Formula  Space group  System  Theory  Remark  Metastable transition level ε(-2/-1) measured from the VBM [eV]
monoclinic HfO2  P21/c  Sr_Hf–Al_Hf complex  DFT-r2SCAN  the host may rearrange around Al_Hf–Sr_Hf(-1)  1.06